Compound, Space group, Functional, Remark, Result
SrTiRuO6, P2, r²SCAN, -, number of 3d electrons per titanium atom in filled states 1.9; occupied Ti 3d band centre relative to E_F -3.51 eV; number of 4d electrons per ruthenium atom in filled states 5.4; occupied Ru 4d band centre relative to E_F -4.91 eV; number of 2p electrons per oxygen atom in filled states 4.9; occupied O 2p band centre relative to E_F -2.84 eV
rhombohedral Ti7MnSr7BaO24, #160, r2SCAN+U, -, VB1–VB2 splitting in the spin channel of the VBM 0.00 eV
orthorhombic Li4I3Br, #31, r2SCAN+rVV10, -, m_h* (∥ a) 2.2 mₑ; m_h* along c 2.8 mₑ; effective mass of holes in the b direction 4.5 mₑ
triclinic C18H24N2O4, #2, r2SCAN+rVV10, -, number of 2p electrons per nitrogen atom in filled states 3.6; DOS-weighted average of E − E_VBM over occupied N 2p states -3.51 eV
cubic SnPtNi2, #225, r²SCAN, -, mean atoms-in-molecules (AIM) basin volume for Ni 11.1 Å³; mean atoms-in-molecules (AIM) basin volume for Pt 18.1 Å³; mean atoms-in-molecules (AIM) basin volume for Sn 15.0 Å³
triclinic C10H10Br2N2O3, #2, HSE, -, computed band gap E_g 4.13 eV
orthorhombic Ir3RuSi2, #26, r²SCAN, -, number of 4d electrons per ruthenium atom in filled states 7.4; occupied Ru 4d band centre relative to E_F -2.76 eV; number of 5d electrons per iridium atom in filled states 8.0; occupied Ir 5d band centre relative to E_F -3.65 eV; number of 3p electrons per silicon atom in filled states 2.7; occupied Si 3p band centre relative to E_F -5.31 eV
YIrB4, I4/mmm, r²SCAN, -, worst-axis ρ_0λ 43.8 ×10⁻¹⁶ Ω m²
Cs2Sn(IO3)6, R-3, r²SCAN, -, bulk modulus B 25 GPa
hexagonal IrLaSi, #194, r²SCAN, -, DOS at the Fermi level (SOC included) 0.87 per eV per atom; atomisation energy per atom including spin-orbit effects 5.98 eV/atom
orthorhombic CoMgGe2, #63, r²SCAN, -, real relative permittivity (n² − k²) at 633 nm 6.6; imaginary permittivity ε″ at 633 nm 25
tetragonal In2ZnAg9, #123, r²SCAN, "metallic, and in good metals electrons carry most of the heat", electronic thermal conductivity from the Wiedemann–Franz law at 300 K 110 W/m·K; bulk/shear modulus ratio 4.03; longitudinal acoustic velocity 3.59 km/s; v_t 1.55 km/s; mean sound velocity v_m 1.75 km/s; T_D 200 K; minimal lattice thermal conductivity (k_min) 0.55 W/m·K
trigonal UCaRbCl6, #163, r2SCAN+U, -, net magnetization 0.33 Bohr magnetons per atom
VRu4Si3, P4/mmm, r²SCAN, -, V_zz at the V nucleus -6.98 ×10²¹ V/m²; η of the EFG at V 0.00; absolute value of the nuclear quadrupole coupling constant of vanadium 8.78 MHz; highest-frequency V NQR line 1.88 MHz; V_zz at the Ru nucleus 0.29 ×10²¹ V/m²; η of the EFG at Ru 0.62
tetragonal Al2AuSc3, #123, r²SCAN, -, width of the photon-energy range with hyperbolic dispersion 0.00 eV; ⟨ε_2^inter⟩ (800–2500 nm) 32
orthorhombic GaZn2Ba6, #69, r2SCAN+rVV10, -, number of 5p electrons per barium atom in filled states 6.0; occupied Ba 5p band centre relative to E_F -14.28 eV; number of 3d electrons per zinc atom in filled states 10; occupied Zn 3d band centre relative to E_F -7.16 eV; number of 4s electrons per gallium atom in filled states 1.8; occupied Ga 4s band centre relative to E_F -5.55 eV